decomposition of O3* into O2* and O* over Ru(0001) with MeCp preadsorbed at 1.9 × 10¹⁴ cm⁻², lateral cell area: 1.59 nm²
functional: optB88-vdW//rev-vdW-DF2
remark: the same calculation in rev-vdW-DF2 missed its lab check on clean surfaces' barriers; no saddle, as the path falls straight to the products; a reactant or product has no intact minimum
maximum energy along the proposed reaction path, relative to the gas-phase reactant: -3.91 eV

AlCl3(ads) → AlCl2(ads) + Cl(ads) on Al3Ta(110) (Al termination, Ta precoverage 17.9 nm⁻²), lateral cell area: 1.4 nm²
functional: r²SCAN+rVV10//rev-vdW-DF2
remark: the same calculation in rev-vdW-DF2 missed its lab check on clean surfaces' barriers; no saddle, as the path falls straight to the products; a reactant or product has no intact minimum; further bonds break past the saddle
maximum energy along the proposed reaction path, relative to the gas-phase reactant: -5.09 eV

bond cleavage in BH3* to yield BH2* and H* on Ir(111) with an acetylacetonate adlayer of 3.1 ligands nm⁻², 1.61 nm² cell, acac: acetylacetonate
functional: rev-vdW-DF2
remark: this method missed its lab check on clean surfaces' barriers; the layer has a lower arrangement that the search missed; the search may have missed a lower arrangement of the layer; any barrier to entering the layer is left out; no saddle was found on the path; further bonds break past the saddle; the top lies below the separated reactants or products
maximum energy along the proposed reaction path, relative to the gas-phase reactant: -2.34 eV

dissociation of adsorbed SiH2I2 into SiHI2* and H* on Si-terminated TaSi2(10-12) bearing 3.9 N(CH3)2 per nm², lateral cell area: 1.53 nm²
functional: RPBE//rev-vdW-DF2
remark: the layer rearranges into a higher form than its reference, and a lower one may exist; the barrier may be far too high, as the top wasn't joined to the reactant; any barrier to entering the layer is left out; no saddle, as the path falls straight to the products
maximum energy along the proposed reaction path, relative to the gas-phase reactant: 1.97 eV

the reaction Co(CO)4* → Co(CO)3* + CO* on Al/Co-terminated CoAl(110) precovered with 4.4 CO per nm², 0.91 nm² cell
functional: rev-vdW-DF2
remark: this method missed its lab check on clean surfaces' barriers; no saddle, as the path falls straight to the products
maximum energy along the proposed reaction path, relative to the gas-phase reactant: -3.35 eV

SiFI3* → SiFI2* + I* on Si-terminated HfSi(210) (b < c < a)
functional: optB88-vdW//rev-vdW-DF2
remark: the same calculation in rev-vdW-DF2 missed its lab check; it probably has a faster way to split; no saddle, as the path falls straight to the products
maximum energy along the proposed reaction path, relative to the gas-phase reactant: -2.78 eV